Calculated properties

When Sn at the Ga position next to a Ga-site vacancy (Sn_Ga–V_Ga) in GaAs (energetically preferred configuration in each charge state) is calculated with DD-r2SCAN, the lowest principal value of the elastic dipole (positive if it expands the crystal) (charge -1, Fermi level at the valence band top) is -5.5 eV, the middle principal value of the elastic dipole (positive if it expands the crystal) (charge -1, Fermi level at the valence band top) is -0.1 eV and the highest principal value of the elastic dipole (positive if it expands the crystal) (charge -1, Fermi level at the valence band top) is 0.8 eV.
When Ru migration by the vacancy mechanism in Ni2Al3 in P-3m1 (on Ni's site, paired with a vacancy of Ni) is calculated with PBEsol on r2SCAN geometries (remark: the same calculation in r2SCAN missed its lab check; the whole cell distorts, so it may depend on the cell's size), the activation energy of diffusion at a fixed vacancy concentration is 2.52 eV.
When Au on Si's site next to Bi on Si's site in diamond cubic Si in Fd-3m (charge -1, spin 1/2, about C1 symmetry, nucleus: Si with 4 Si at 2.36 to 2.37 Å, 5.93 Å from the atom with the most spin) is calculated with r2SCAN on HSE06 geometries, the net spin on the atom (in its Voronoi cell) is 0.036 electrons.
When the band of the Si-H stretch of SiH2 bonded to N and O (the lower in wavenumber of 2 such; one mode per cell) at the reacting site before the step O-SiH2(NHtBu)* + H2O → O-SiH2(OH)* + tBuNH2 (earlier: SiH2(NHtBu)2 binds at O-H and loses NHtBu as tBuNH2) on amorphous InGaZnO4 with 6.9 OH per nm² (1.2 nm² cell) is calculated with PBEsol (remark: such values missed their lab check in r2SCAN+rVV10; one small patch, and a learned potential made the glass), the harmonic wavenumber is 2106 cm-1.
We ran r2SCAN with half a core hole on an O atom (neighbours Ga at 1.87 Å (which has 4 O), Ga at 1.93 Å (4 O), Ga at 1.94 Å (5 O); 2.69 Å from the defect) at an O vacancy (charge +2; the missing O was bonded to 1 In, 2 Ga and 1 Zn; nearest metals Zn at 2.2 Å, Ga at 2.3 Å, Ga at 2.3 Å, In at 2.5 Å and Ga at 3.3 Å) in amorphous InGaZnO_x (In/Ga/Zn molar ratio 2/3/1) (remark: such values missed their lab check; a learned potential made the glass; includes a lasting rearrangement of the glass) and found that its shift of the onset of the O K-edge absorption (relative to the same atom without the defect) is -0.75 eV and its shift of the centroid of the O K-edge absorption (relative to the same atom without the defect) is -0.32 eV.
When MoCl₄(ads) → MoCl₃(ads) + Cl(ads) on tetragonal MoSi₂(112) (Si termination, Si precoverage 16.9 nm⁻²) (1.24 nm² surface supercell) is calculated with harmonic transition-state theory on rev-vdW-DF2 (remark: this method missed its lab check on clean surfaces' barriers; the surface itself rearranges; the layer rearranges into a lower form than its reference; the layer has a lower arrangement that the search missed; counts from the reactant's rearranged layer; the barrier may be too low, as DFT didn't follow the whole path; may be too fast, as any rise to the separated fragments isn't counted), the log10 of the forward rate constant in s⁻¹ (200 °C) is 10.3, the log10 of the forward rate constant in s⁻¹ (300 °C) is 10.8 and the log10 of the forward rate constant in s⁻¹ (400 °C) is 11.1.
We ran r2SCAN+rVV10 on oxygen diffusion in the Mo lattice (remark: the same calculation in r2SCAN missed its lab check) and found that its energy of the substitutional O above the most stable state of O there is 0.38 eV and its energy of the interstitial O above the most stable state of O there is 0.00 eV.
When Al on Zn's site next to interstitial H in zinc-blende ZnSe in F-43m (charge 0, C3v symmetry, local vibrational mode: the 3rd highest of 3, 2-fold degenerate) is calculated with RPBE at r2SCAN's lattice, the harmonic wavenumber (64-site cell, one k-point) is 346 cm-1.
We ran ωB97M-V/SMD//B3LYP-D4 on the reaction of SiF₂(OH)(CH₃) with S(O)₂(OH)(OOH) in water to give SiF₂(OH)(OCH₃) and H₂SO₄ (1 M undissociated species in pure water, implicit solvent only) (remark: checked against only a few measurements) and found that its Gibbs energy of reaction at 25 °C is -337.3 kJ/mol and its electronic energy of reaction is -342.7 kJ/mol.
We ran HISS on O_i near the a-ZrO₂/a-Al₂O₃ interface (0.9 Å deep in the a-Al₂O₃ layer measured from interface 1, with bonds to 2 Al and 1 Zr when charged +2, and to 3 Al when charged -2) (remark: one site in one model; a metastable level in HSE06; the defect moves or rebonds away from this site; not converged with the cell's size; the same calculation in HSE06 missed its lab check) and found that its transition level above valence band of amorphous ZrO2 (+2/+1) is 1.89 eV and its transition level above valence band of amorphous ZrO2 (+1/0) is 1.45 eV.
We ran r2SCAN on an In atom (bonded to 5 O; to 4 O without the defect; 2.54 Å from the defect) at interstitial H (charge -1; as a hydroxyl; nearest metals In at 2.5 Å, In at 2.6 Å, In at 2.8 Å, In at 2.9 Å and In at 3.0 Å) in amorphous In2O3 (remark: such values missed their lab check, which had only other elements; a learned potential made the glass; it may ionize in a larger cell; metals trap two of the electrons, and in HSE06 such forms are almost never as stable as charge +1; includes a lasting rearrangement of the glass) and found that its quadrupole coupling C_Q of ¹¹⁵In is -253 MHz and its field-gradient asymmetry η is 0.73.
When polar Pca2₁ ZrO₂ with anion-site C at 3.12% and charge-compensating O vacancies at 3.12% of the O sites (no applied stress, Zr₃₂C₂O₆₀ model cell, single-domain crystal, axis convention: 1 the longest axis, 3 parallel to P on the fluorite-referenced branch) is calculated with PBEsol (remark: not checked against measurements), the elastic constant C44 is 68 GPa, the elastic constant C55 is 70 GPa and the elastic constant C66 is 98 GPa.
When the reaction Ir(CH2CHCH2)3(g) → Ir(s) + 2 CH2CCH2(g) + 3/2 C2H2(g) + 2 H2(g) is calculated with CCSD(T) with measured sublimation enthalpies, the reaction enthalpy at 298 K is 5.16 eV.
When polar orthorhombic (Pca21) HfO2 with La on 6.25% of the cation sites and Ta on 6.25% of the cation sites (clamped to the polar phase's (001) plane at +2% biaxial strain, in its own lowest orientation, one quasi-random Hf28La2Ta2O64 cell) is calculated with r2SCAN (remark: not checked against measurements), the energy relative to the polar Pca21 film is -11.5 meV per formula unit.
We ran r2SCAN molecular dynamics on the recoil ejection of F from the surface of initially bare diamond(100), with symmetric dimers (2×1), then modified (added F: 7.9 per nm²) (PKA: outermost F with 1 F–C bond to the surface, E_PKA = 5.645 eV, direction: outward normal, cell: 1.01 nm², temperature: 0 K, one trajectory) and found that its gain in potential energy (at 7.58 fs) is 1.78 eV, its gain in potential energy (at 17.68 fs) is 3.69 eV, its gain in potential energy (at 32.22 fs) is 4.56 eV and its gain in potential energy (at 50.41 fs) is 4.81 eV.
We ran PBEsol on HSE06 geometries on C at the O position next to Zn at the Al position (C_O–Zn_Al) in alpha-Al₂O₃ in R3̄c, rhombohedral (charge -1, spin 1, about C1 symmetry, nucleus: Al with 5 O at 1.86 to 1.97 Å and 1 C at 2.07 Å, 2.07 Å from the atom with the most spin) (remark: the isotropic part lacks core polarization) and found that its isotropic ²⁷Al hyperfine coupling a is 39.9 MHz and its axial ²⁷Al hyperfine coupling b (A∥ = a + 2b) is 5.69 MHz.
When Al on Sr's site in Aurivillius-phase SrBi2Ta2O9 in Cmc21 is calculated with r2SCAN, the Bader charge of the Al atom (defect charge +1) is 2.57 e.
We ran r2SCAN on Ti migration by the interstitial mechanism in cubic Y2O3 in Ia-3 (path: the lowest for long-range travel, charge +2) (remark: a rival form or path lies close; the supercell may bias an open shell's anisotropy; a doubtful electronic state; it may have changed its form; not checked against measurements) and found that its migration barrier at +2% biaxial strain in the (001) plane in the most favourable orientation is 1.702 eV.
We ran r2SCAN+rVV10 on the ligand transfer F* + Zn(C2H5)2 → C2H5* + ZnF(C2H5), which hands C2H5 to a top Al atom (originally bonded to 5 F) on fivefold-coordinated site on the α-AlF₃ (011̄2) surface (surface unit cell of 1.92 nm²) (remark: the product has a lower form) and found that its length of the new C-Al bond in the product is 1.96 Å.
We ran PBEsol on HSE06 geometries on C at the N position next to Si at the Al position (C_N–Si_Al) in AlN (charge +1, spin 1/2, about Cs symmetry, nucleus: C with 1 Si at 1.82 Å and 3 Al at 1.99 to 2.11 Å, part of the defect and with the most spin) and found that its isotropic ¹³C hyperfine coupling a is 27.2 MHz, its axial ¹³C hyperfine coupling b (A∥ = a + 2b) is 45.6 MHz and its net spin on the atom (in its Voronoi cell) is 0.509 electrons.
We ran r2SCAN on an O atom (bonded to 4 In; 2.45 Å from the defect) at interstitial H (charge +1; as a hydroxyl; nearest metals Ga at 2.2 Å, In at 2.6 Å, In at 2.6 Å, In at 2.7 Å and In at 2.7 Å) in amorphous indium-gallium oxide (3:1 In:Ga) (remark: such values missed their lab check; a learned potential made the glass; the sign means little, as η is near 1) and found that its quadrupole coupling C_Q of ¹⁷O is -2.19 MHz and its field-gradient asymmetry η is 0.96.
We ran LDA on polar o-HfO₂ with 12.5% of the cations replaced by Sc and 3.12% of the O sites left vacant as compensation (lattice-matched to the polar phase's (111) plane under 0% biaxial strain, own minimum-energy orientation, cation disorder from a single Hf₂₈Sc₄O₆₂ SQS) (remark: not checked against measurements) and found that its energy relative to the polar Pca21 film is 0.0 meV per formula unit.
When an interstitial N atom (Nᵢ) in rock-salt TaC in Fm3̄m, cubic (most stable configuration on the diffusion path) is calculated with RPBE (remark: not checked against measurements), the lowest principal value of the elastic dipole (positive if it expands the crystal) is 19.6 eV, the middle principal value of the elastic dipole (positive if it expands the crystal) is 19.6 eV and the highest principal value of the elastic dipole (positive if it expands the crystal) is 25.6 eV.
When anti-site disordering in Al₃Ti in I4/mmm, tetragonal (D0₂₂ structure, antisite disorder with LRO S = 0.89 (1 ordered, 0 random), initial magnetic moments parallel) is calculated with PBEsol (remark: relaxed without spin), the density is 3.41 g/cm³ and the volume change from the perfect crystal with as many sites (uncertain by 0.5 points or more) is 0.7 %.
When a Ge atom (bonded to 1 Cl at 2.22 Å and 3 Ge at 2.43 to 2.55 Å; bonded to the added Cl; 0.8 Å into the Ge from the interface) at a Ge dangling bond (backed by three Ge) with added Cl (charge 0; 0.2 Å into the amorphous HfO2 from the interface) in a stack of HfO₂ layer on the (001) surface of germanium is calculated with r2SCAN ΔSCF on HSE06 geometries (remark: atoms' shifts narrowly missed their lab check; one small model of the interface; includes a wider rearrangement of the stack), the core-level Ge 2p binding-energy shift (relative to the mean line inside the Ge without the defect) is 0.57 eV.
When argon impurity at the CSL Σ5 (310)[001] symmetric tilt boundary in fcc copper (Γ = 1/0.81 atoms/nm²) is calculated with r2SCAN (remark: this method missed its lab check), the segregation energy from a substitutional site in bulk Cu (negative if bound) (most stable site) is -1.70 eV.
When an O atom (bonded to 3 Ga; 3.68 Å from the defect) at interstitial H (charge -1; as a hydroxyl; nearest metals Ga at 2.4 Å, Ga at 2.4 Å, Ga at 2.5 Å, Ga at 3.0 Å and Ga at 3.2 Å) in a-Ga₂O₃ is calculated with r2SCAN (remark: such values missed their lab check; a learned potential made the glass; metals trap two of the electrons), the quadrupole coupling C_Q of ¹⁷O is 4.70 MHz and the field-gradient asymmetry η is 0.61.
When Ag on Ta's site in ferroelectric LiTaO3 in R3c (in the growth that favours it most, with chemical potentials relative to the elements of 0 eV for Ag and -8.51 eV for Ta) is calculated with r2SCAN with HSE06 band edges (remark: not checked against measurements), the formation energy with Fermi level at valence band top (charge -2) is 9.01 eV, the formation energy with Fermi level at valence band top (charge -3) is 11.79 eV, the formation energy with Fermi level at valence band top (charge -4) is 15.25 eV and the formation energy with Fermi level in mid gap is 3.57 eV.
When CH₃Br adsorbed on the Si-terminated HfSi(210) surface (b < c < a) is calculated with rev-vdW-DF2, the shortest bond from adsorbate Br to surface Hf is 2.78 Å, the C-H bond length within the adsorbate is 1.09 Å and the C-Br bond length within the adsorbate is 2.00 Å.
We ran rev-vdW-DF2 on an ordered monolayer of the sulfonic acid C8H18O3S (R-SO3H → RSO3* + H*, R = octyl, H* on a surface anion) on bare tetragonal SrTiO3(001), SrO-ended (Γ = 2.2 molecules nm⁻², 2/cell) (remark: this kind of calculation missed its lab check) and found that its monolayer thickness (from the uncoated surface's top atom to the molecules', not counting H) is 6.4 Å.
We ran r2SCAN on V_O with added S near the a-HfO₂/a-InGaZnO₄ interface (0.0 Å from interface 1 on the amorphous HfO₂ side) (remark: one site in one model; includes a wider rearrangement of the stack; a lower structure may be missing; not checked against measurements) and found that its binding energy (positive if bound) relative to a free S atom (charge +2 before and after) is 2.52 eV and its binding energy (positive if bound) relative to a free S atom (Fermi level at the CBM of amorphous InGaZnO4) is 2.52 eV.
When the reaction Ge-O-H* + SiH(NMe2)3 → Ge-O-SiH(NMe2)2* + HNMe2 (next cycle's ligand exchange; following O-H* + GeCl4 → O-GeCl3* + HCl and then O-GeCl3* + H2O → O-GeCl2(OH)* + HCl and then O-GeCl2(OH)* + H2O → O-GeCl(OH)2* + HCl and then O-GeCl(OH)2* + H2O → O-Ge(OH)3* + HCl; the grafted Ge is bonded to one O of the surface) on α-cristobalite SiO₂(101) at a hydroxyl coverage of 4.9 nm⁻² (one OH per silanol Si) (1.63 nm² surface cell) is calculated with HSE06-D3(BJ)//r2SCAN+rVV10 (remark: not checked against measurements), the adsorption energy before reaction (negative if bound) is -1.18 eV, the reaction energy (from the separated reactants to the separated products) is -1.06 eV, the reaction energy (from the separated reactants to the separated products, at the best site found) is -1.18 eV, the reaction energy (from the separated reactants to the adsorbed products, before desorption) is -1.57 eV and the desorption energy of the gaseous product is 0.51 eV.